Simulation summary

formula & space group & system & functional & remark & result \\
\hline
Fe2CoGe & P4/mmm & - & PBEsol & - & density of states within about 0.4 eV of the Fermi energy 0.977 states/eV per atom; degree of spin polarisation around E$_F$ -48.70 %; maximum zone-centre phonon frequency ω$_{max}$ of the modelled cell 304.4 1/cm; max. atomic spin moment m$_s$ 2.240 μB \\
BaNbP$_2$O$_8$ & C2/m & - & r2SCAN+rVV10 & doubtful: a missing or small moment may come from starting with too little spin, or none & density of states within about 0.4 eV of the Fermi energy 0.432 states/eV per atom \\
Mn$_4$Fe$_3$Ni & Fmm2 & - & r2SCAN & - & density of states within about 0.4 eV of the Fermi energy 1.187 states/eV per atom; Voigt–Reuss–Hill shear modulus 163.8 GPa; Hill Young's modulus E$_H$ 417.3 GPa; maximum zone-centre phonon frequency ω$_{max}$ of the modelled cell 335.7 1/cm; mixing energy relative to MnFe and MnNi in the Pmmn structure 9.156 meV/atom; ν (Hill average) 0.274 \\
Fe2Pd4CuPt & Cmmm & - & PBEsol+SOC & - & density of states within about 0.4 eV of the Fermi energy 0.815 states/eV per atom; max. atomic spin moment m$_s$ 3.204 μB; maximum absolute m$_{orb}$ over all atomic sites 0.097 μB \\
Ta$_5$Nb$_3$Pt$_2$ & Amm2 & - & r2SCAN & - & density of states within about 0.4 eV of the Fermi energy 0.989 states/eV per atom; maximum zone-centre phonon frequency ω$_{max}$ of the modelled cell 220.5 1/cm; mixing energy relative to Nb$_4$Pt and Ta$_4$Pt in the Fmmm structure 4.430 meV/atom \\
Mo$_2$RuAl$_9$ & P312 & - & HSE06 & - & density of states within about 0.4 eV of the Fermi energy 0.275 states/eV per atom \\
Mg$_3$Al$_3$Sb$_3$SO$_2$ & Cm & - & r2SCAN-L & doubtful: the cell's symmetry or starting geometry may have kept it from a lower structure & density of states within about 0.4 eV of the Fermi energy 0.084 states/eV per atom \\
ZrSnPt3Se10 & P3m1 & at 6 GPa & GFN1-xTB (tight binding) & - & density of states within about 0.4 eV of the Fermi energy 0.519 states/eV per atom \\
Y$_6$Si$_3$Te$_2$S & C2/m & - & HSE12 & - & density of states within about 0.4 eV of the Fermi energy 0.177 states/eV per atom; maximum zone-centre phonon frequency ω$_{max}$ of the modelled cell 276.3 1/cm \\
MgLaY & I4mm & - & optB86b-vdW & - & density of states within about 0.4 eV of the Fermi energy 1.251 states/eV per atom \\
GaAu$_2$Cu$_9$ & P$\bar{3}$m1 & - & r2SCAN+SOC & - & density of states within about 0.4 eV of the Fermi energy 0.302 states/eV per atom \\
Ni6Ga4MgAl & I4/mmm & - & r2SCAN & - & density of states within about 0.4 eV of the Fermi energy 0.501 states/eV per atom \\
CsBiN & C2/m & - & revTPSS & - & density of states within about 0.4 eV of the Fermi energy 0.617 states/eV per atom \\
CaPtBi2 & P-6m2 & - & HSE06 & - & density of states within about 0.4 eV of the Fermi energy 0.409 states/eV per atom \\
NiSc & Pm$\bar{3}$m & - & r2SCAN & - & density of states within about 0.4 eV of the Fermi energy 0.653 states/eV per atom; maximum zone-centre phonon frequency ω$_{max}$ of the modelled cell 260.0 1/cm \\
LaCd$_2$ & P6/mmm & - & HISS & - & density of states within about 0.4 eV of the Fermi energy 0.666 states/eV per atom \\